Within RPBE, Ti diffusion in bulk fcc Rh (remark: the same calculation in r2SCAN missed its lab check) is found to have an excess energy of Ti on a substitutional site over the most favorable Ti configuration there of 0.00 eV and a substitutional titanium–rhodium vacancy pair energy relative to the most stable titanium state there of 1.62 eV.